Calculated properties

SiGeC2 (space group P-4m2); r²SCAN+D3(BJ); energy of mixing from SiC and GeC in the F-43m structure 6.585 meV/atom
ZrPt2Se2S4, sheet; DFT-LDA; ionization potential 6.06 eV
GeSb2S2Te2 (space group R3m), sheet, 1 layer; rVV10; mean distance to the nearest neighbour 2.835 Å; height between the outermost atoms 10.72 Å; lattice constant a 4.105 Å
trigonal ScInAlN3 (space group P3m1, #156), S-for-N substitution (S(N)) (next to 3 Al and 3 Sc), substituted fraction x = 1/12; SevenNet-0 (machine-learned potential); substitution energy 0.92 eV
CdZn2Te3 (space group P3m1); DFT-LDA; volume 29.0 Å³ per atom
trigonal ordered PtSe1.5Te0.5 (space group P-3m1, #164), neutral interstitial Se (Se(i)), 36 atoms per supercell; rev-vdW-DF2; density of states within about 0.4 eV of the Fermi level 0.311 states/eV per atom
paraguanajuatite (bismuth(III) selenide), sheet, 1-layer slab; DFT-LDA; mean electron mass 0.10 electron masses
open-framework Si (Si24) (space group Cmcm); PBE+D2; calculated band gap 0.49 eV [expt.: band gap = 1.3 eV (orthorhombic o-Si24 (CAS zeolite type), quasidirect, approximate)]
monoclinic ordered MoS1.5Se0.5 (space group C2/m, #12), sheet, 2L; PBE+D3(BJ); cleavage energy 0.57 J/m²
CaRhO3 (space group Cmcm); SCAN (remark: doubtful: the run may have ended in a false, metastable or unconverged electronic or spin state); density of states within about 0.4 eV of the Fermi level 0.614 states/eV per atom; largest spin moment on one atom 0.001 μB
(001)-oriented orthorhombic Au3Ag2 surface (space group Immm, #71), d_slab = 21.5 Å; DFT (PBEsol); surface energy 1.17 J/m²
orthorhombic ordered Sn0.1875Si0.3125Ge0.5 (space group Pmm2, #25); DFT-LDA; calculated gap between filled and empty levels 0.000 eV
orthorhombic Ti2N2O (space group Cmc21, #36); r2SCAN meta-GGA (remark: doubtful); hole mass (harmonic mean over directions) 1.826 m_e
Mo4Re (space group C2/m); MACE-MPA-0 (machine-learned potential); shear modulus (Hill average) 112.7 GPa; Young's modulus (Hill average) 301.5 GPa; Poisson's ratio (Hill average) 0.338; longitudinal speed of sound in a polycrystal 6.134 km/s; transverse speed of sound in a polycrystal 3.038 km/s; elastic Debye temperature 407.2 K [expt.: Mo0.8Re0.2 (alloy, β (bcc)): Debye temperature = 420 K (calorimetric)]
1T-hafnium disulphide (space group P-3m1, #164), sheet, 1-layer slab; PBE+D3(BJ); electron affinity 5.14 eV
trigonal ordered CdTe0.125Se0.875 (space group P3m1, #156); DFT (PBEsol); volume 29.4 Å³ per atom